DFT results

* Ru(DMPD)(EtCp)/O3 thermal ALD process for Ru on Ru(0001), doses: 10 Pa for 2 s then 100 Pa for 10 s, with 5 s purges, dmpd: 2,4-dimethylpentadienyl: a mean-field microkinetic model on r²SCAN+rVV10//rev-vdW-DF2 (worse than guessing on published processes) (remark: this model missed its lab check; the model has no sink for the precursor's carbon, so any that stays limits growth; no growth of Ru, with solid RuO2 favoured; that may be false, as this functional puts deposition too far uphill) net Ru growth per cycle (100 °C) 0.00 atoms/nm², net Ru growth per cycle (200 °C) 0.00 atoms/nm²